DFT results

SrP2 (P21/m) by r2SCAN meta-GGA -> interband imaginary permittivity ε″ at 0.5 eV 21, interband imaginary permittivity ε″ at 0.75 eV 16, interband imaginary permittivity ε″ at 1 eV 11, interband imaginary permittivity ε″ at 1.25 eV 7.3, interband imaginary permittivity ε″ at 1.5 eV 5.3, interband imaginary permittivity ε″ at 2 eV 4.7
BaSn2Bi (Cm) by r²SCAN+rVV10 -> C46 4.7 GPa